Simulation summary

HSE06 ΔSCF on r2SCAN+rVV10 geometries run on hydroxylated monoclinic ZrO₂(-111) surface (4.5 bridging OH/nm²), surface Zr atom (bonded to 6 O, and to S of the adsorbate; 1.6 Å below the adsorbate-free surface's top heavy atom) beside intact adsorbed MeSH, areal coverage of 0.75 per square nanometer (remark: its lab check passed, but had no case like this; at best metastable, as a reacted form is lower; less sure for a transition metal in a compound) finished: core-level Zr 3d5/2 binding-energy shift (relative to the substrate's own line) = -0.29 eV